Calculated properties

Q: What does DFT-PBE give for PbSi3C2Ge2 (P3m1)?
A: The density of states within about 0.2 eV of the Fermi level is 0.209 states/eV per atom.

Task: estimate the DFT-PBE result for Ni2PdCo2Fe5 (P4/mmm) (-0.75% uniaxial deformation along [001]).
Answer: density of states within about 0.2 eV of the Fermi level 1.125 states/eV per atom, spin polarisation near the Fermi level -74.77 %, largest spin moment on one atom 2.875 μB and uniaxial stress, positive in tension -1.013 GPa

Task: estimate the SCAN result for Ca122 (I4/mmm) (at the lattice parameters of BaFe2As2).
Answer: density of states within about 0.2 eV of the Fermi level 0.535 states/eV per atom, spin polarisation near the Fermi level -20.69 % and largest spin moment on one atom 3.003 μB
Measurements on unstrained CaFe2As2 (I4/mmm) find an ordered moment of 0.8 μB (for Fe).

Q: What does DFT-PBE give for L12 AuCu3 (Pm-3m)?
A: The density of states within about 0.2 eV of the Fermi level is 0.313 states/eV per atom, the Drude plasma energy (mean over directions) is 7.282 eV and the resistivity times mean free path, ρλ (mean over directions) is 9.481 10⁻¹⁶ Ω m².

Q: What does DFT-PBE give for SnGe (Pmma) (remark: doubtful)?
A: The density of states within about 0.2 eV of the Fermi level is 0.087 states/eV per atom.

Task: estimate the WC result for NiCo8Fe (P3m1).
Answer: density of states within about 0.2 eV of the Fermi level 0.956 states/eV per atom, spin polarisation near the Fermi level -49.32 % and largest spin moment on one atom 2.167 μB

Q: What does SCC-DFTB (tight binding) give for hcp Ag (P63/mmc) (+1.5% biaxial strain in the (11-20) plane)?
A: The density of states within about 0.2 eV of the Fermi level is 0.350 states/eV per atom, the mean Fermi velocity is 11.29 10⁵ m/s, the energy relative to the unstrained cell is 2.554 meV/atom and the mean in-plane stress, positive in tension is 1.061 GPa.

Task: estimate the RPBE result for AlAg5Sc2 (R-3m) (-1% uniaxial deformation along [11-20]).
Answer: density of states within about 0.2 eV of the Fermi level 0.611 states/eV per atom